formula, space group, method, result
monoclinic TiNb3Mn8 intermetallic, "Cm, #8", r²SCAN, average net Bader charge per Ti atom 1.25 e; average net Bader charge per Nb atom 0.62 e; average net Bader charge per Mn atom -0.39 e
monoclinic chromium tetraphosphide, "C2/c, #15", r²SCAN, average net Bader charge per Cr atom 0.97 e; average net Bader charge per P atom -0.24 e
hexagonal hafnium indium antimonide (Hf6InSb2), "P-62m, #189", r²SCAN, average net Bader charge per Hf atom 0.93 e; average net Bader charge per In atom -1.82 e; average net Bader charge per Sb atom -1.87 e
orthorhombic TlNbOCl4, "Pbca, #61", r2SCAN+rVV10, average net Bader charge per Tl atom 0.81 e; average net Bader charge per Nb atom 2.60 e; average net Bader charge per O atom -1.04 e; average net Bader charge per Cl atom -0.59 e
orthorhombic scandium molybdenum oxide (ScMoO4), "Pbcn, #60", r2SCAN+U, average net Bader charge per Sc atom 2.15 e; average net Bader charge per Mo atom 2.69 e; average net Bader charge per O atom -1.21 e
tetragonal Y4Cu3Bi8 intermetallic, "P-4m2, #115", r2SCAN+rVV10, average net Bader charge per Y atom 1.64 e; average net Bader charge per Cu atom -0.30 e; average net Bader charge per Bi atom -0.71 e
Rb2NbBr5Cl, I4mm, r2SCAN+rVV10, average net Bader charge per Rb atom 0.87 e; average net Bader charge per Nb atom 2.01 e; average net Bader charge per Br atom -0.63 e; average net Bader charge per Cl atom -0.62 e
CuTa4Te4Se4, F-43m, r²SCAN, average net Bader charge per Cu atom 0.19 e; average net Bader charge per Ta atom 1.43 e; average net Bader charge per Te atom -0.61 e; average net Bader charge per Se atom -0.87 e